Computed values

Within RPBE, Al$_{2}$Pt in Fm$\bar{3}$m (cubic fluorite, compressed along [111] with the remaining strain components free to relax) (remark: past the first instability in r2SCAN) is found to have a true compressive stress (at 20% compressive strain) of 23.7 GPa, a true compressive stress (at 22% compressive strain) of 25.0 GPa, a true compressive stress (at 23% compressive strain) of 24.7 GPa and a true compressive stress (at 24% compressive strain) of 23.9 GPa.

Within RPBE, BAs in F-43m (in compression along [111], other stresses relaxed) is found to have a true compressive stress (at 12% compressive strain) of 45.2 GPa, a true compressive stress (at 14% compressive strain) of 53.3 GPa, a true compressive stress (at 16% compressive strain) of 61.3 GPa, a true compressive stress (at 18% compressive strain) of 68.7 GPa, a true compressive stress (at 20% compressive strain) of 75.3 GPa and a true compressive stress (at 22% compressive strain) of 79.0 GPa.